Simulation summary

## amorphous In-Zn oxide (In:Zn = 1:3), O atom (bonded to 3 In; to 3 In and 1 Zn without the defect; 3.76 Å from the defect) at an O vacancy holding two H (charge +2; as one H on metal and a hydroxyl; the missing O was bonded to 1 In and 3 Zn; nearest metals In at 1.9 Å, Zn at 2.2 Å, Zn at 2.2 Å, Zn at 2.3 Å and In at 3.3 Å)
HSE06 on r2SCAN geometries results
remark: such values missed their lab check; a learned potential made the glass
quadrupole coupling C_Q of ¹⁷O: 6.14 MHz

## the reaction CoH(PF3)4(g) + 2/3 Si3H8(g) → CoSi2(s) + 4 PF3(g) + 19/6 H2(g)
ωB97M(2) with measured sublimation enthalpies and rev-vdW-DF2's formation energy of the solid results
remark: the same calculation in ωB97M-V missed its lab check
reaction enthalpy at 298 K: 2.06 eV

## clean 2×1-reconstructed Si(001) surface, band of the Si-H stretch of SiH bonded to three Si (one mode per cell) at the reacting site after the step SiH4(g) → SiH3* + H* (at neighbouring atoms of two dimers in one row (bare Si and bare Ge)), 2.4 nm² supercell
r2SCAN+rVV10 results
remark: not checked against measurements; the product may have lower forms
infrared intensity (per cell, field normal to the surface): 11 km/mol

## α-MoO3 in Pnma, interstitial Cu
r2SCAN+rVV10 with HSE06 band edges results
remark: a lower state may be missing; a further charge may be stable
highest stable charge: 3 e
lowest stable charge: 0.00 e

## zincblende CdTe, Br_Te-V_Cd complex, charge -1, atom: Cd with 3 Te at 2.82 Å and 1 Br at 2.84 Å, 2.8 Å from the defect
HSE06 ΔSCF on r2SCAN geometries results
remark: such values missed their lab check, which had only other elements
core-level Cd 3d binding-energy shift (relative to the perfect crystal): 0.06 eV

## rhombohedral LaAlO3 in R-3c, no. 167, Mg_Al-N_O complex, defect charge +4, C1 point symmetry
PBEsol at r2SCAN's lattice results
mean distance from N to 2 O neighbours (for the defect's N): 1.303 Å
mean distance from Mg to 4 O neighbours (for the defect's Mg): 1.931 Å

## product complex for the gas-phase protonolysis reaction PtF6 + HBr → PtBrF5 + HF, triplet multiplicity
ωB97X-D3(BJ) results
F-H Mayer bond order (additional bond between the two reactants): 0.13
total Hirshfeld charge on the first reactant's atoms: -0.41 e
net spin population on the first reactant's atoms: 1.17

## Ti2AlN (titanium aluminum nitride) in P6_3/mmc, no. 194, vacancy-mediated migration of Mg, substitutional on the Al site, paired with V_Al
optB86b-vdW on r2SCAN geometries results
remark: not checked against measurements; activation energies built on it missed their lab check
migration barrier (within the (001) plane): 0.76 eV
top of the highest hop in which the guest moves (above the lowest guest-vacancy pair): 0.71 eV

## SiC in F-43m, no. 216, sulfur on the carbon sublattice at the C-core Lomer dislocation, Burgers vector 1/2⟨110⟩, line along ⟨110⟩, glide plane (001), core structure: 5/7 ring, one defect per 12.3 Å of line
dielectric-dependent r2SCAN hybrid on r2SCAN geometries results
remark: the same calculation in r2SCAN missed its lab check in Si; the crystal between the cell's cores is strongly sheared
binding energy to the dislocation (positive if they attract, charge +2): 1.05 eV

## HfO2/SiO2 on (001) Si0.75Ge0.25 coherently strained to silicon, Si atom (bonded to 1 H at 1.49 Å, 1 O at 1.68 Å, 1 Si at 2.34 Å and 1 Ge at 2.42 Å; bonded to the added H; 0.3 Å into the Si0.75Ge0.25 from the Si0.75Ge0.25/SiO2 interface at the channel's upper face) at an O vacancy with added H and OH (charge 0; 0.2 Å into the amorphous SiO2 from the Si0.75Ge0.25/SiO2 interface at the channel's upper face) in a stack
r2SCAN ΔSCF on HSE06 geometries results
remark: atoms' shifts narrowly missed their lab check; one small model of the interface; the alloy is an ordered stand-in; the frozen core made Si's shifts 12% too large in test molecules
core-level Si 2p binding-energy shift (relative to the same atom without the defect): -0.74 eV

## zincblende GaAs in F-43m, no. 216, N_As-H_i complex, total magnetic moment 1 μB for q = 0 and 0 μB for q = -1, metastable configuration at q = -1
HISS results
remark: this method missed its lab check
transition level above valence band (0/-1): 1.60 eV
transition level below conduction band (0/-1): 0.12 eV

## Pd monomer at an A step (square microfacet) on Rh(111)
GGA-PBEsol results
distance to the nearest Rh atom (at the step's foot): 2.59 Å
Bader charge (at the step's foot): -0.07 e
magnitude of its Hirshfeld spin moment (at the step's foot): 0.00 μB

## bare tetragonal SrTiO3(001), SrO-ended, ordered monolayer of the sulfonic acid C12H26O3S (R-SO3H → RSO3* + H*, R = dodecyl, H* on a surface anion), 3.3 molecules per nm², 1 per cell
rev-vdW-DF2 results
remark: this kind of calculation missed its lab check; such tilts were far too large
tilt of the tails from the surface normal: 55 degrees

## a-InGaO (In:Ga = 2:1), O atom (bonded to 2 In and 2 Ga; 2.58 Å from the defect) at an O vacancy (charge 0; the missing O was bonded to 1 In and 2 Ga; nearest metals Ga at 1.5 Å, In at 2.1 Å, Ga at 2.1 Å, In at 3.0 Å and In at 3.5 Å)
HSE06 on r2SCAN geometries results
remark: such values missed their lab check; a learned potential made the glass
quadrupole coupling C_Q of ¹⁷O: -2.34 MHz

## a single Cu adatom on Al(111) with Ta in a quarter of its top layer
transition-state theory on RPBE with r2SCAN+rVV10's prefactor results
remark: not checked against measurements; the adatom is metastable, as it's lower once it enters or rearranges the surface; the added element's arrangement is assumed
rate per path of hopping in the easiest direction (25 °C): 4.4e+07 s⁻¹
rate per path of hopping in the easiest direction (100 °C): 3.7e+08 s⁻¹
rate per path of hopping in the easiest direction (250 °C): 4.1e+09 s⁻¹
rate per path of hopping in the easiest direction (400 °C): 1.6e+10 s⁻¹

## TiN(111), with a full layer of O in the places of the next N, and H on one O in three, C atom (in C2H6In; bonded to 3 H and In; one of 2 alike) of the adsorbed product of the step O-H* + InMe3 → O-InMe2* + CH4, coverage 1.08 per nm²
r2SCAN ΔSCF on r2SCAN+rVV10 geometries results
remark: its lab check passed, but had no case like this; an idealized termination; the product may have lower forms; the hole is probably overscreened in this small cell
core-level C 1s binding energy (from the Fermi level, calibrated to one measured line): 284.44 eV

## amorphous GeS2 network, reaction S-S + HCl → S-Cl + H-S of one molecule with one S-S bond, at one 2.06 Å bond picked as typical, with the attacked S bonded to 1 S and 1 Ge, and the leaving S to 1 S and 1 Ge at an angle of 95° to the bond, at the transition state
r2SCAN+rVV10 results
remark: a learned potential made the glass; other bonds change too; the highest of 2 saddles
Bader charge of the attacked S: 0.02 e
Bader charge of the leaving S: -0.62 e
Bader charge of the molecule's Cl: -0.29 e
Bader charge of the transferred H: 0.20 e

## amorphous In-Ga-Zn-O (In:Ga:Zn = 1:1:2), In atom (neighbours O at 2.09, 2.16, 2.16, 2.31 and 2.57 Å; nearest metal Ga at 3.18 Å; 2.05 Å from the defect) with the most spin in its sphere at an O vacancy with one H 3.6 Å away (charge 0; as H on metal; the missing O was bonded to 1 In, 1 Ga and 2 Zn; the metals nearest to the vacant site are In at 2.0 Å, In at 2.0 Å, Zn at 2.1 Å, Ga at 2.6 Å and Zn at 3.3 Å)
LAK on r2SCAN geometries results
remark: not checked against measurements; a learned potential made the glass; it may ionize in a larger cell; the isotropic part lacks core polarization; this form is never the stable one in HSE06
isotropic ¹¹⁵In hyperfine coupling: 1980 MHz
principal ¹¹⁵In hyperfine value (smallest in size): 1923 MHz
principal ¹¹⁵In hyperfine value (middle in size): 1928 MHz
principal ¹¹⁵In hyperfine value (largest in size): 2090 MHz

## otherwise H-saturated Ge(001)(2×1), reaction CH3* + H* → CH4(g) (recombinative desorption) at facing atoms of two dimer rows (Ge-CH3 and Ge-H), surface cell area 2.56 nm²
rev-vdW-DF2//r2SCAN+rVV10 results
remark: r2SCAN+rVV10 missed its lab check on barriers
activation barrier: 1.97 eV
reverse barrier (from the adsorbed products): 0.94 eV

## Pt adatom on free-standing 1H-phase MoS2 monolayer under 2% biaxial tension with a top-face and a bottom-face S vacancy placed as close as possible
HSE06+rVV10 on r2SCAN+rVV10 geometries results
remark: the same calculation in r2SCAN+rVV10 missed its lab check
binding energy (at its deepest site, against the free atom, positive if bound): 5.62 eV
energy relative to an adatom on the pristine sheet (at its deepest site): -2.60 eV

## amorphous In-Ga-Zn oxide (In:Ga:Zn = 2:3:1), O atom (bonded to 1 In, 1 Ga and 2 Zn; 3.20 Å from the defect) at an O vacancy with one H 3.9 Å away (charge -1; as H on metal; the missing O was bonded to 1 In, 2 Ga and 1 Zn; the metals nearest to the vacant site are Zn at 1.5 Å, Ga at 1.8 Å, Ga at 2.1 Å, Zn at 2.6 Å and In at 3.6 Å)
r²SCAN results
remark: such values missed their lab check; a learned potential made the glass; metals trap two of the electrons, and in HSE06 such forms are almost never as stable as charge +1
quadrupole coupling C_Q of ¹⁷O: 4.57 MHz
field-gradient asymmetry η: 0.73

## monoclinic HfO2 in P21/c, Ti on Hf's site next to interstitial N, net spin 0 μB at charge +1 and 1 μB at charge 0, in a metastable form at charge 0
DD-r2SCAN results
remark: one charge is never the lowest (negative U)
transition level above valence band (+1/0): 3.88 eV
transition level below conduction band (+1/0): 2.70 eV

## a-GaZnO (Ga:Zn = 1:1), O atom (bonded to 2 Ga and 2 Zn; 3.78 Å from the defect) at an O vacancy (charge 0; the missing O was bonded to 2 Ga and 1 Zn; nearest metals Ga at 1.2 Å, Ga at 1.6 Å, Zn at 2.1 Å, Zn at 2.8 Å and Ga at 3.2 Å)
HSE06 on r2SCAN geometries results
remark: such values missed their lab check; a learned potential made the glass
quadrupole coupling C_Q of ¹⁷O: 2.88 MHz

## MoP in P-6m2, Mn on Mo's site
RPBE on r2SCAN geometries results
magnetic moment of Mn: 2.28 μB

## a-GaZnO (Ga:Zn = 1:2), O atom (bonded to 4 Zn at 1.92 to 2.16 Å), quenched structure 3, no defects
HSE06 on r2SCAN geometries results
remark: such values missed their lab check; a learned potential made the glass
quadrupole coupling C_Q of ¹⁷O: -1.29 MHz

## Be-Ti codoped zincblende GaN with 4.17% and 4.17% of the cations replaced, respectively, zero external stress, random alloy modelled by one Ga44Be2Ti2N48 SQS
r2SCAN+rVV10 results
remark: not checked against measurements
lattice constant a: 4.475 Å

## homogeneous gas-phase protolytic reaction between In(CH3O)2(CH3) and CH3OH producing In(CH3O)3 and CH4
ωB97X-D3(BJ) results
In-O distance (new bond in the first product): 1.97 Å
In-O Mayer bond order (new bond in the first product): 0.96
Hirshfeld charge on the In in the first product: 0.81 e
H-C distance (new bond in the second product): 1.10 Å
H-C Mayer bond order (new bond in the second product): 1.00

## tetragonal rutile SnO2, Ga_Sn, total magnetic moment 2 μB for q = +1 and 1 μB for q = 0, metastable configuration at q = 0
HSE06 results
transition level above valence band (+1/0): 0.40 eV
transition level below conduction band (+1/0): 2.46 eV

## V_O in a-In-Si-O (In:Si = 14:1)
r²SCAN results
remark: a learned potential made the glass; not checked against measurements; the RPA puts such levels lower in energy; leaves out sites that trap nothing; some of its traps are shallow in r2SCAN, and may ionise in a larger cell
standard deviation over sites of the transition level (+2/0): 0.46 eV
standard deviation over sites of the transition level (+2/0, after any downhill hop at each charge): 0.31 eV
standard deviation over sites of the transition level (+2/0, with both charges kept at one site): 0.32 eV

## NH2/NH-terminated β-Si3N4(0001) (6.0 NH2 nm⁻², 6.0 NH nm⁻²), band of the Si-N stretch of NH bonded to Ru and Si (one mode per cell) at the reacting site after the step N-H* + Ru(EtCp)(dmpd) → N-Ru(EtCp)* + Hdmpd (dmpd = 2,4-dimethylpentadienyl), 1.5 nm² supercell
rev-vdW-DF2 results
remark: such values missed their lab check in r2SCAN+rVV10; the product may have lower forms
harmonic wavenumber: 866 cm-1

## amorphous form of In2O3, In atom (bonded to 6 O; 3.21 Å from the defect) at an O vacancy holding two H (charge 0; as two H on metals; the missing O was bonded to 3 In; nearest metals In at 2.2 Å, In at 2.3 Å, In at 2.4 Å, In at 3.2 Å and In at 3.2 Å)
r²SCAN results
remark: such values missed their lab check, which had only other elements; a learned potential made the glass
quadrupole coupling C_Q of ¹¹⁵In: 117 MHz
field-gradient asymmetry η: 0.06

## adsorbate-free Mo(110), band of the antisymmetric C-H stretch of CH2 bonded to C and three Mo (one mode per cell) at the reacting site before the step Et* → CH2=CH2* + H* (earlier: Et is adsorbed alone), 1.1 nm² supercell
rev-vdW-DF2 results
remark: such values missed their lab check in r2SCAN+rVV10
harmonic wavenumber: 2592 cm-1